Calculated properties

1. (0001) surface of GaN with an F : top-Ga ratio of 3 : 4, reaction Ga(OCH3)* + F* + CH3OH(g) → Ga(OCH3)2* + HF(g) at a top Ga atom (originally bonded to 3 N and 3 F), simulation cell with a 1.40 nm² cross-section parallel to the surface: HSE06-D3(BJ)//r2SCAN+rVV10 (remark: not checked against measurements; the polar slab has an unscreened field) reaction energy of the ligand uptake step -0.23 eV
2. bare (-111) surface of monoclinic ZrO2, reaction Zr(CH3COO)2* + CH3COOH(g) → Zr(CH3COO)3* + H* (on O) at a top Zr atom (originally bonded to 6 O), simulation cell with a 1.33 nm² cross-section parallel to the surface: rev-vdW-DF2//r2SCAN+rVV10 (remark: not checked against measurements; a state may be metastable) reaction energy of the ligand uptake step -1.70 eV
3. amorphous SiO2 with 1.4 free OH per nm², reaction Si(acac)3* + Hacac(g) → Si(acac)4* + H* (on O) at a top Si atom (originally bonded to 4 O), 1.45 nm² cell: HSE06-D3(BJ)//r2SCAN+rVV10 (remark: not checked against measurements; a state may be metastable; another Si also takes a fifth neighbour, which the equation doesn't show; crowded by its periodic images; one patch of a glass that a learned potential made; the site is in a strained three-membered ring; the surface is metastable, as it has a lower form) reaction energy of the ligand uptake step -0.72 eV
4. β-Ga2O3 (010), clean surface, reaction GaCl3* + THF(g) → GaCl3(THF)* at a top Ga atom (originally bonded to 3 O), simulation cell with a 1.37 nm² cross-section parallel to the surface: RPBE//r2SCAN+rVV10 (remark: not checked against measurements; a state may be metastable; the surface is metastable, as it has a lower form) reaction energy of the ligand uptake step 0.31 eV
5. SnF4 (001), reaction Sn(OH)* + F* + H2O(g) → Sn(OH)2* + HF(g) at a top Sn atom (originally bonded to 6 F), simulation cell with a 1.65 nm² cross-section parallel to the surface: ωB97M-V//r2SCAN+rVV10 (remark: not checked against measurements) reaction energy of the ligand uptake step -0.17 eV
6. ScF3(100) at its fivefold site, reaction Sc(SCH3)* + F* + CH3SH(g) → Sc(SCH3)2* + HF(g) at a top Sc atom (originally bonded to 5 F), simulation cell with a 1.62 nm² cross-section parallel to the surface: HSE06-D3(BJ)//r2SCAN+rVV10 (remark: not checked against measurements; a state may be metastable; includes a rearrangement of the surface) reaction energy of the ligand uptake step 0.77 eV
7. amorphous HfOF2 (a-HfOF2), reaction Hf(NH3)* + NH3(g) → Hf(NH3)2* at a top Hf atom (originally bonded to 6 F), simulation cell with a 1.39 nm² cross-section parallel to the surface: RPBE//r2SCAN+rVV10 (remark: not checked against measurements; a state may be metastable; one site of one small amorphous model) reaction energy of the ligand uptake step -0.43 eV
8. (0001) surface of fluorinated α-Al2O3, 10.2 F atoms/nm², reaction Al* + F* + SiBr4(g) → AlBr* + SiFBr3(g) at a top Al atom (originally bonded to 3 F and 3 O), reconstructed surface, 1.37 nm² cell: r2SCAN+rVV10 (remark: not checked against measurements; the surface has many rebuilt forms, and lower ones may exist) reaction energy of the ligand uptake step -0.58 eV
9. bare bixbyite-type In2O3(111), reaction In* + CH3OH(g) → In(OCH3)* + H* (on O) at a top In atom (originally bonded to 5 O), simulation cell with a 1.78 nm² cross-section parallel to the surface: ωB97M-V//r2SCAN+rVV10 (remark: not checked against measurements; a state may be metastable) reaction energy of the ligand uptake step -1.62 eV
10. α-AlF3(01-12) at its sixfold site, reaction AlI* + F* + SiI4(g) → AlI2* + SiFI3(g) at a top Al atom (originally bonded to 6 F), 1.92 nm² cell: r2SCAN+rVV10 (remark: not checked against measurements; a state may be metastable) reaction energy of the ligand uptake step 0.53 eV
11. GaF3(01-12) surface at a six-coordinate site, reaction Ga(hfac)2* + F* + Hhfac(g) → Ga(hfac)3* + HF(g) at a top Ga atom (originally bonded to 6 F), simulation cell with a 2.01 nm² cross-section parallel to the surface: r2SCAN+rVV10 (remark: not checked against measurements; a state may be metastable) reaction energy of the ligand uptake step 1.30 eV
12. pristine hexagonal La2O3(0001), reaction LaCl3(py)* + pyridine(g) → LaCl3(py)2* (py = pyridine) at a top La atom (originally bonded to 6 O), simulation cell with a 1.20 nm² cross-section parallel to the surface: RPBE//r2SCAN+rVV10 (remark: not checked against measurements; a state may be metastable) reaction energy of the ligand uptake step 0.28 eV
13. InF3(01-12), reaction In(tfac)2* + F* + Htfac(g) → In(tfac)3* + HF(g) (tfac = trifluoroacetylacetonate) at a top In atom (originally bonded to 6 F), 1.17 nm² cell: ωB97M-V//r2SCAN+rVV10 (remark: not checked against measurements; a state may be metastable; crowded by its periodic images) reaction energy of the ligand uptake step 0.65 eV
14. CuBr (110), reaction Cu* + Br* + Hacac(g) → Cu(acac)* + HBr(g) at a top Cu atom (originally bonded to 3 Br), simulation cell with a 1.78 nm² cross-section parallel to the surface: rev-vdW-DF2//r2SCAN+rVV10 (remark: not checked against measurements; the whole slab distorted, so it may not be the real surface) reaction energy of the ligand uptake step 1.00 eV